Q: What does r2SCAN meta-GGA give for Au2 F8 Mg1 (P2_1/c, No. 14)?
A: The nearest neighbours (Au–F) is 1.90 Å and the nearest neighbours (Mg–F) is 1.98 Å.

Q: What does r2SCAN meta-GGA give for olivine-type NaHoGeO4?
A: The nearest neighbours (Ge–O) is 1.73 Å, the nearest neighbours (Ho–O) is 2.20 Å and the nearest neighbours (Na–O) is 2.36 Å.

Q: What does r2SCAN meta-GGA give for BaNd2ZnS5 (I4/mcm)?
A: The nearest neighbours (Zn–S) is 2.29 Å, the nearest neighbours (Nd–S) is 2.80 Å and the nearest neighbours (Ba–S) is 3.40 Å.

Task: estimate the r2SCAN meta-GGA result for Ba3 F2 N2 Sr1 (Cm, No. 8).
Answer: nearest neighbours (Sr–F) 2.60 Å and nearest neighbours (Ba–N) 2.64 Å

Task: estimate the r2SCAN meta-GGA result for Suzuki phase Li6MgBr8.
Answer: nearest neighbours (Mg–Br) 2.67 Å and nearest neighbours (Li–Br) 2.74 Å

Task: estimate the r²SCAN+U result for Ca2AlCrO5 (Ima2).
Answer: nearest neighbours (Al–O) 1.74 Å, nearest neighbours (Cr–O) 1.95 Å and nearest neighbours (Ca–O) 2.31 Å

Q: What does r²SCAN+U give for La2FeGaO6 (P21/c)?
A: The nearest neighbours (Ga–O) is 1.98 Å, the nearest neighbours (Fe–O) is 2.01 Å and the nearest neighbours (La–O) is 2.41 Å.

Q: What does r²SCAN+U give for Ag3MnF8 (R-3)?
A: The nearest neighbours (Mn–F) is 1.83 Å and the nearest neighbours (Ag–F) is 2.16 Å.

Q: What does r²SCAN+U give for CoP2O6 (C2/c)?
A: The nearest neighbours (P–O) is 1.47 Å and the nearest neighbours (Co–O) is 2.02 Å.

Q: What does r2SCAN meta-GGA give for As2 Ca1 Ga2 O7 (R32, No. 155)?
A: The nearest neighbours (Ga–O) is 1.77 Å, the nearest neighbours (As–O) is 1.79 Å and the nearest neighbours (Ca–O) is 2.43 Å.

Task: estimate the r2SCAN meta-GGA result for Be1 F12 Li6 Zr1 (I4_1/amd, No. 141).
Answer: nearest neighbours (Be–F) 1.57 Å, nearest neighbours (Li–F) 1.81 Å and nearest neighbours (Zr–F) 2.07 Å

Task: estimate the r²SCAN+U result for CrGeSbO6 (P42nm).
Answer: nearest neighbours (Ge–O) 1.89 Å, nearest neighbours (Cr–O) 1.97 Å and nearest neighbours (Sb–O) 1.98 Å

Task: estimate the r²SCAN+U result for Mn1 O6 Ti2 Zn1 (R3, No. 146).
Answer: nearest neighbours (Ti–O) 1.87 Å, nearest neighbours (Zn–O) 2.03 Å and nearest neighbours (Mn–O) 2.10 Å

Task: estimate the r2SCAN meta-GGA result for As2 Cu1 O8 Sr2 (C2/m, No. 12).
Answer: nearest neighbours (As–O) 1.66 Å, nearest neighbours (Cu–O) 1.94 Å and nearest neighbours (Sr–O) 2.45 Å

Task: estimate the r2SCAN meta-GGA result for ZrNbC2 (R-3m).
Answer: nearest neighbours (Nb–C) 2.26 Å and nearest neighbours (Zr–C) 2.33 Å

Q: What does r2SCAN meta-GGA give for BiSc3(BO3)4 (R32)?
A: The nearest neighbours (B–O) is 1.37 Å, the nearest neighbours (Sc–O) is 2.08 Å and the nearest neighbours (Bi–O) is 2.44 Å.

Q: What does r²SCAN+U give for Ag1 Co1 F3 (R-3c, No. 167)?
A: The nearest neighbours (Co–F) is 2.04 Å and the nearest neighbours (Ag–F) is 2.38 Å.

Task: estimate the r2SCAN meta-GGA result for α-SnF2.
Answer: nearest neighbours (Sn–F) 2.06 Å

Task: estimate the r2SCAN meta-GGA result for K2 O3 Pb1 (P6_3/mcm, No. 193).
Answer: nearest neighbours (Pb–O) 2.24 Å and nearest neighbours (K–O) 2.60 Å

Task: estimate the r2SCAN meta-GGA result for H2 O2 Sr1 (Pnma, No. 62).
Answer: nearest neighbours (O–H) 0.96 Å and nearest neighbours (Sr–O) 2.52 Å

Task: estimate the r2SCAN meta-GGA result for B1 Li1 S3 Sr1 (Pnma, No. 62).
Answer: nearest neighbours (B–S) 1.82 Å, nearest neighbours (Li–S) 2.44 Å and nearest neighbours (Sr–S) 3.01 Å

Task: estimate the r2SCAN meta-GGA result for BaUO4 (Pbcm).
Answer: nearest neighbours (U–O) 1.90 Å and nearest neighbours (Ba–O) 2.70 Å

Q: What does r2SCAN meta-GGA give for Be1 F4 Tl2 (Pnma, No. 62)?
A: The nearest neighbours (Be–F) is 1.54 Å and the nearest neighbours (Tl–F) is 2.73 Å.

Q: What does r2SCAN meta-GGA give for Cl1 Nd1 O1 (P4/nmm, No. 129)?
A: The nearest neighbours (Nd–O) is 2.35 Å and the nearest neighbours (Nd–Cl) is 3.09 Å.